r2SCAN+rVV10 run on bare RuAl(110), surface Al atom (bonded to 6 Ru and 3 Al, and to C and W of the adsorbate; 0.1 Å below the adsorbate-free surface's top heavy atom) beside intact adsorbed W(CO)6, coverage 1.00 per nm² (remark: at best metastable, as a reacted form is lower) finished: Al-Ru bond length (min) = 2.48 Å, largest bond length d(Al–Ru) = 2.65 Å, Al-Al bond length (min) = 2.88 Å, longest Al-Al bond distance = 2.94 Å, Al–C bond length to the adsorbate = 2.36 Å, Al–W bond length to the adsorbate = 2.82 Å